Simulation summary

crystal  space group  system  theory  remark  calculated VBM–CBM gap [eV]  experiment
GaN6Sc5  P2/m  -  LAK  -  0.93  -
BaMgOPo  P63mc  +1% biaxial strain in the (0001) plane  HSE06  -  2.57  -
In6As2PSb3  C2/m  -  HSE06  -  0.00  -
AsBSi2  I-42d  at 1.5 GPa  vdW-DF3-opt2  doubtful: the gap is so narrow that the bands may be crossed or inverted  0.02  -
α-quartz SiO2  P3221  +4.5% shear strain between [1-100] and [0001]  r2SCAN+D3(BJ)  -  6.62  unstrained SiO2 (hexagonal, P3121): band gap 8.9 eV (direct)
omega-phase Nb  -  -  LDA  -  0.00  Nb (Im-3m): band gap 0 eV (a metal, no gap)
As2CoRhSr  I-4m2  -  LDA  -  0.00  -
MoWY2  P4mm  -  HSE06  -  0.00  -
Au2Rb2Te4Th  C2/m  -  HSEsol  -  1.36  -
AlCa3N3  P4/mmm  -  HSEsol  -  0.00  -
Al3Mn2Ru  P4/mmm  -  PBEsol+SOC  -  0.00  -
Ir2Ni  P-3m1  keeping the RuIr2 lattice  optB88-vdW  -  0.00  -